Calculated properties

When SiSe in C2/m is calculated with r2SCAN, the magnetic moment per atom is 0.00 μB per atom.

We ran PBEsol on Hf<sub>4</sub>ZrN<sub>5</sub> in I4/m, tetragonal and found that its magnetic moment per atom is 0.00 μB per atom.

When NaCrO<sub>2</sub> (sodium chromium oxide) in P6<sub>3</sub>/mmc, hexagonal is calculated with r2SCAN+U, the magnetic moment per atom is 0.00 μB per atom.

We ran r2SCAN+U on TmVO4 in I41/amd (remark: 4f moments left out) and found that its magnetic moment per atom is 0.00 μB per atom.

We ran r2SCAN on Ba<sub>6</sub>Cd<sub>2</sub>Zn in Fmmm, orthorhombic and found that its magnetic moment per atom is 0.00 μB per atom.

We ran r2SCAN+rVV10 on CdBi<sub>2</sub> in P-3m1, trigonal and found that its magnetic moment per atom is 0.00 μB per atom.

When LaAsO4 in I41/a is calculated with r2SCAN, the magnetic moment per atom is 0.00 μB per atom.

When Mg<sub>3</sub>Se<sub>2</sub>S in P-3m1, trigonal is calculated with HSEsol, the magnetic moment per atom is 0.00 μB per atom.